At the PBEsol on r2SCAN+rVV10 geometries level, a short-circuited RhAl/PbTiO<sub>3</sub>/RhAl (001) heterostructure with Rh-terminated RhAl and with PbTiO<sub>3</sub> in the tetragonal P4mm phase (17 cation planes thick, ending in PbO, CsCl-type RhAl strained to fit the film, abrupt single-domain model) (remark: the same calculation in r2SCAN+rVV10 missed its lab check; the electrode is strained by up to 7.8%; includes any change in the interface's bonding) shows an n-type Schottky barrier for P away from the electrode relative to P toward it of 0.28 eV.
According to ωB97X-D3(BJ), the gas-phase proton-transfer reaction TiBr<sub>4</sub> + HCl → TiBr<sub>3</sub>Cl + HBr has a R_Ti–Br (reacting bond in reactant 1) of 2.30 Å, a Mayer's bond order for the reacting titanium-bromine bond in the first-listed reactant of 1.24, a q(Ti) (Hirshfeld, reactant 1) of 0.30 e, a H–Cl interatomic distance for the bond undergoing reaction in the second reactant of 1.28 Å and a Mayer bond order in reactant 2 of the H–Cl bond involved in the reaction of 0.99.
At the DFT-HSE06 level, O-site P (P<sub>O</sub>) in InGaZnO<sub>4</sub> (P2/m) (with its cations ordered, in its lowest form at each charge) (remark: not checked against measurements) shows a relaxation volume ΔV<sub>rel</sub> of the -1 charge state, Fermi energy at the valence band edge of 17.1 Å³, a relaxation volume in charge state -1 with the Fermi level at the conduction band minimum of 13.4 Å³, a gradient of formation energy against tensile biaxial strain, (001) plane, charge -1, p-type limit (E<sub>F</sub> at VBM) of -166 meV/% and a strain coefficient of the formation energy for uniaxial stress along [100], tension positive, charge state q = -1, E<sub>F</sub> = VBM of -52 meV/%.
At the ωB97M-V/SMD//B3LYP-D4 with 12 explicit outer waters level, aqueous [ZrBr(OH)3(H2O)2] (octahedral, singlet) shows a net IAO charge on the outer-sphere waters of 0.17 e.
According to LDA on r2SCAN+rVV10 geometries, a Pca2_1 Hf<sub>0.5</sub>Zr<sub>0.5</sub>O<sub>2</sub> (010) slab in vacuum (4 cation layers) (polar axis c, Hf and Zr in alternate planes, with 2 × (O replaced by 2 F) on each face per 27 Å² cell) (remark: not checked against measurements; it may have no barrier to the lower form; only metastable) has a surface energy γ (mean of both faces, relative to the crystal and free HF and H2O at 0 K) of -0.96 J/m2, a ΔE vs. bulk m-phase (P21/c) and free HF and H<sub>2</sub>O at 0 K of -354.7 meV per cation, an energy of the exchange reaction between the bare film and HF, evolving H<sub>2</sub>O, per O replaced by 2 F (negative if exothermic) of -2.459 eV and an absolute vacuum-level difference between the two surfaces of 1.93 eV.
According to r2SCAN+rVV10, RuO4 adsorbed on a full inhibitor layer of methanesulfonic acid (bound by MeSO3H + OH* → CH3SO3* + H2O; 0.7 per nm²) on methylated amorphous SiO<sub>2</sub> with 2.8 Si-CH<sub>3</sub>/nm² and 1.4 OH/nm² (model of SiOCH) (1.45 nm² cell) (remark: one patch of a glass that a learned potential made; the slab may have a lower form) has a shortest distance from the molecule's Ru to the surface's O of 3.47 Å, an elevation of the precursor's Ru above the highest non-hydrogen atom of the undisturbed layer of -2.1 Å and a net Bader charge on the adsorbed molecule of -0.04 e.
According to ωB97M-V//ωB97X-D3(BJ), the gas-phase dissociative electron attachment e⁻ + Ti(C5Me5)(OMe)2 → Ti(C5Me5)(OMe) + OCH3⁻ (remark: not checked against measurements) has a 0 K thermochemical threshold energy of 2.99 eV.
According to PBEsol + Boltzmann transport with a constant mean free path, ZrAl3-type Pd<sub>3</sub>In (I4/mmm) (r2SCAN structure) (remark: the same calculation in r2SCAN missed its lab check) has an ordinary R<sub>H</sub> (B ∥ a, B → 0, 295 K) of 14.9 ×10⁻¹⁰ m³/C, an ordinary Hall coefficient R<sub>0</sub> in the low-field limit (T = 295 K, H ∥ c, negative for electrons) of -1.25 ×10⁻¹⁰ m³/C and a direction-averaged ordinary low-field Hall coefficient R<sub>H</sub> at 295 K (negative for electrons) of 9.50 ×10⁻¹⁰ m³/C.
At the r2SCAN+rVV10 level, a 6-atom Ru cluster on monolayer 1T-SnS2 (remark: this method missed its lab check; reactions weren't searched for, so a lower one may exist) shows an energy difference E(surface bonds broken) − E(lowest intact form) of -4.61 eV.
At the r2SCAN+rVV10 level, the reaction GeH4(g) → GeH3* + H* (dissociative adsorption) at the two atoms of one dimer (bare Si and bare Si) on clean Si(001)-2×1, with one Sb atom just under the site (2.36 nm² cell) (remark: this method missed its lab check on barriers; a barrierless path may exist) shows an activation energy with respect to the adsorbed reactant of 0.40 eV, an E<sub>TS</sub> relative to separated reactants of -0.07 eV and a reverse activation barrier E<sub>a</sub>(rev) of 2.17 eV.
At the PBEsol (partly with r2SCAN force constants) + T-matrix and Boltzmann transport level, Al-site Pd (Pd<sub>Al</sub>) in alpha-Al<sub>2</sub>O<sub>3</sub> (charge +1, no free-carrier scattering, 1e20 defects/cm³, averaged over directions) (remark: the same calculation in r2SCAN missed its lab check on dopants that give free carriers; the defect's scattering is probably a little low) shows a k<sub>L</sub> (T = 300 K, boundary scattering length 20 nm) of 10.9 W/(m·K), a k<sub>L</sub> (T = 300 K, boundary scattering length 100 nm) of 16.9 W/(m·K) and a k<sub>L</sub> (T = 300 K, boundary scattering length 1000 nm) of 24.3 W/(m·K).
At the optB88-vdW//r2SCAN+rVV10 level, 1,3-diisopropylimidazol-2-ylidene adsorbed on amorphous Si3N4 with 4.3 NH2 and 4.3 NH per nm² (2.33 nm² cell) (remark: not checked against measurements; one patch of a glass that a learned potential made; the slab has a lower form) shows an adsorption energy for molecular (undissociated) adsorption, negative if favourable of -1.28 eV.
According to transition-state theory on r2SCAN+rVV10, the reaction Hf(NMe2)4 → C8H23HfN4* + H* (by C-H scission; Hf(NMe2)4 = tetrakis(dimethylamido)hafnium) at a full inhibitor layer of hexafluoroacetylacetone (enol) (bound by Hhfac → C5HO2F6* + ½ H2; 2.0 per nm²) on clean W(110) (1.48 nm² cell, gas at 10 Pa) (remark: not checked against measurements; a product has no bond to the surface, and might desorb; assumes that the H is carried off; the inhibitors move aside, over an unknown barrier; with estimated vibrations) has a log10 of the site-normalised net rate (s⁻¹) at 150 °C, parallel reactions not considered of 1.5, a log10 of the site-normalised net rate (s⁻¹) at 250 °C, parallel reactions not considered of -0.1 and a log10 of the site-normalised net rate (s⁻¹) at 350 °C, parallel reactions not considered of -1.1.
According to DFT-r2SCAN, a twin boundary on the (013) plane of MnP-type NiSi (remark: not checked against measurements) has a grain-boundary energy γ<sub>GB</sub> of 0.45 J/m2 and an area-normalized excess volume of 0.26 Å.
At the harmonic transition-state theory on r2SCAN+rVV10//rev-vdW-DF2 level, CHCO* dissociation to CHC* + O* at the (0001) surface of cobalt (remark: the same calculation in rev-vdW-DF2 missed its lab check on barriers) shows a base-10 logarithm of the forward reaction rate constant in s⁻¹ at 200 °C of -3.5, a base-10 logarithm of the forward reaction rate constant in s⁻¹ at 300 °C of -0.7, a base-10 logarithm of the forward reaction rate constant in s⁻¹ at 400 °C of 1.3 and a log₁₀(k_−1/s⁻¹), reverse step, per site with θ = 1 for each reacting adsorbate, T = 300 °C of -4.3.
According to PBEsol on r2SCAN geometries, Au migration by the vacancy mechanism in MoSi2 (I4/mmm) (on Si's site, paired with a vacancy of Si) (remark: the same calculation in r2SCAN missed its lab check; may not be converged with the cell's size) has an activation energy of diffusion at a fixed vacancy concentration of 0.87 eV.
According to RPBE, adsorbed H<sub>2</sub>O on the distorted bare c-TaN(100) surface (coverage 0.65 per nm², reacted: split into OH (on Ta) and H (on N), 1 O-H bond opened) (remark: the same calculation in r2SCAN+rVV10 missed its lab check; the thin slab distorts; the surface is metastable, as it has a lower form; other products may be lower) has a reaction energy for chemisorption from the gas, with reaction at the surface (negative = exothermic) of -2.78 eV.
According to PBEsol on HSE06 geometries, In-site Fe (Fe<sub>In</sub>) in bixbyite In<sub>2</sub>O<sub>3</sub> (Ia-3) (charge 0, spin 5/2, on the In site with 6 O at a mean 2.19 Å, about C2 symmetry, nucleus: In with 6 O at 2.17 to 2.21 Å, 3.8 Å from the atom with the most spin, mean of 2 alike) has an indium-115 quadrupole coupling constant eQV_zz/h of 144 MHz and a net spin within the atom's Voronoi cell of 0.004 electrons.
According to DFT-r2SCAN, Lu<sub>3</sub>Ni<sub>7</sub>B<sub>2</sub> (P6<sub>3</sub>/mmc) (r2SCAN structure) has a ballistic conductance per unit area across the (0001) plane of 0.513 ×10¹⁵ S/m², a ballistic conductance per unit area across the (10-10) plane of 0.334 ×10¹⁵ S/m², a ballistic conductance per unit area across the (11-20) plane of 0.338 ×10¹⁵ S/m² and a ballistic conductance per unit area across the (10-11) plane of 0.368 ×10¹⁵ S/m².
At the ωB97M-V/SMD//B3LYP-D4 level, aqueous SiH(SiH3)2-SiH3 (before any attack on the bond shown by the dash) shows a Wiberg bond order (WBO) of the silicon–silicon bond to the leaving group of 1, an IAO charge on the central Si atom of 0.00 e, an intrinsic atomic orbital (IAO) charge of the departing silicon of 0.41 e, a HOMO level of -9.767 eV and a LUMO energy level (E<sub>LUMO</sub>, potentially a diffuse state) of 1.078 eV.
According to DFT-PBEsol, the Σ5 (310)[001] symmetric tilt grain boundary in C11b WSi2 (remark: not checked against measurements) has a grain-boundary energy, γ<sub>GB</sub> of 1.461 J/m2.
According to DFT-HSE06, F diffusing interstitially in cassiterite (SnO<sub>2</sub>) (path: the lowest for long-range travel along one line, charge +1) (remark: not checked against measurements) has a diffusion energy barrier of 1.92 eV.
According to ωB97M-V/SMD//B3LYP-D4, the third transition state in the aqueous cleavage of the Si-Ge bond of SiH2F-GeH3 (a cluster model of SiGe) by water (3 further explicit waters, in pure water, associative path; at this point: 2 H transfers) has an IAO charge on the central Si atom of 1.42 e and an intrinsic atomic orbital (IAO) charge of the departing germanium of -0.14 e.
At the ωB97M-V/SMD//B3LYP-D4 level, the aqueous oxidation of the Si-Si bond of Si(SiH3)(CH3)(OH)-SiH3 (a cluster model of silicon with carbon) by HO2⁻ (3 further explicit waters, etchant at 1 mol/L, multistep oxidation) (remark: this method missed its lab check) shows an electronic energy change on forming the reactant complex from the isolated reactants of -64.4 kJ mol⁻¹, a relative electronic energy of TS1 (Si–O bond forming, separated reactants = 0) of -36.0 kJ mol⁻¹, a ΔE<sub>elec</sub> of the intermediate (adduct) vs. separated reactants of -51.9 kJ mol⁻¹, an electronic energy of the second transition state relative to the separated reactants (Si-O forms, Si-Si breaks, O-O breaks and H transfer) of -39.1 kJ/mol and an electronic energy ΔE of the product complex referenced to the free reactants of -600.5 kJ mol⁻¹.
According to HISS, oxygen vacancy in amorphous mixed In–Zn oxide, metal ratio In:Zn = 1:5 (150-atom sample no. 1, Fermi level at the conduction band minimum, against ½O2) (remark: a learned potential made the glass; not checked against measurements; the highest saddle's energy is only estimated; corrected for the glass's own relaxation) has a ΔE<sub>f</sub>(min) + ΔE<sub>m</sub>(long-range) for charge state +2 of 4.02 eV.
According to HSE06 (partly with r2SCAN force constants) + T-matrix and Boltzmann transport, F on N's site in BN (F-43m) (charge +1, 1 unpaired electron, no free-carrier scattering, 1e20 defects/cm³) (remark: the same calculation in r2SCAN missed its lab check on dopants that give free carriers; the defect's scattering is probably a little low; leaves out scattering by the defect's spin or reorientation; from a small supercell, whose images affect the defect strongly; rough, as an atom is too loosely held to be harmonic; rough, as its distortion may be an artifact of one k-point) has a mean phonon-defect scattering rate at 3 THz (force-constant perturbation only) of 29 ns⁻¹, a mean phonon-defect scattering rate at 4 THz (force-constant perturbation only) of 550 ns⁻¹, a mean phonon-defect scattering rate at 6 THz (force-constant perturbation only) of 18 ns⁻¹, a mean phonon-defect scattering rate at 8 THz (force-constant perturbation only) of 99 ns⁻¹, a mean phonon-defect scattering rate at 12 THz (force-constant perturbation only) of 73 ns⁻¹ and a mean phonon-defect scattering rate at 16 THz (force-constant perturbation only) of 120 ns⁻¹.
According to DFT-r2SCAN, an O atom (bonded to 2 In and 2 Ga; to 1 In and 2 Ga without the defect; 3.84 Å from the defect) at interstitial H (charge -1; as a hydroxyl; nearest metals In at 2.5 Å, In at 2.7 Å, Zn at 2.8 Å, Zn at 2.8 Å and In at 2.9 Å) in amorphous In-Ga-Zn-O (In:Ga:Zn = 2:1:1) (remark: not checked against measurements; a learned potential made the glass; the structure isn't a minimum in HSE06; metals trap two of the electrons, and in HSE06 such forms are almost never as stable as charge +1; includes a lasting rearrangement of the glass; without the cell's charged background, about 0.2 eV higher per unit of positive charge; with the core hole its sign may differ) has an initial-state O 1s core-level binding energy shift relative to the O average in the defect-free film of -0.12 eV and an initial-state O 1s core-level shift (CLS) from the same atom's binding energy in the pristine structure of 0.15 eV.
At the r2SCAN+rVV10 level, an O atom (in CO; bonded to C; one of 2 alike) of reacted Cr(CO)6 (split into C4CrO4 (on Ir) and 2 × CO (on Ir)) on bare Ir(111) (coverage 0.98 per nm²) (remark: other products may be lower) shows an O–C bond length of 1.15 Å and a z coordinate relative to the highest non-hydrogen atom of the slab without adsorbate of 3.2 Å.
According to LC-ωPBE-D3(BJ)/SMD//B3LYP-D4, the aqueous cleavage of the Si-Si bond of Si(OH)3-SiH3 (a cluster model of silicon) by HF2⁻ (3 further explicit waters, etchant at 1 mol/L, associative path) (remark: this method missed its lab check) has a Gibbs free energy barrier at 25 °C (largest rise from the reactants or any preceding minimum) of 69.6 kJ mol⁻¹ and a log₁₀(k<sub>TST</sub>/s⁻¹) per bond (25 °C, [etchant] = 1 M) of 0.6.
According to PBE0-D3(BJ)//ωB97X-D3(BJ), the gas-phase dissociation BCl2(NHtBu) → BCl2 + NHtBu (remark: not checked against measurements) has a BDE(0 K) of 5.40 eV.
At the harmonic transition-state theory on r2SCAN+rVV10//rev-vdW-DF2 level, the reaction CCHCH2CC* → CCHCHCC* + H* on Ru(0001) (remark: the same calculation in rev-vdW-DF2 missed its lab check on barriers) shows a base-10 logarithm of the forward reaction rate constant in s⁻¹ at 200 °C of 5.8, a base-10 logarithm of the forward reaction rate constant in s⁻¹ at 300 °C of 7.0, a base-10 logarithm of the forward reaction rate constant in s⁻¹ at 400 °C of 7.9 and a log₁₀(k_−1/s⁻¹), reverse step, per site with θ = 1 for each reacting adsorbate, T = 300 °C of 3.5.
According to optB88-vdW//rev-vdW-DF2, the reaction cyclo[C(CH2CH3)(SiCl3)CHCHCHCH]* → cyclo[C(CH2CH3)(SiCl2)CHCHCHCH]* + Cl* on Ni-terminated δ-Ni2Si(100) (axes b < a < c) (remark: the same calculation in rev-vdW-DF2 missed its lab check) has a reaction barrier measured from the adsorbed reactant of 0.73 eV and an E<sub>a</sub>,app (from the gas-phase reactant) of -1.26 eV.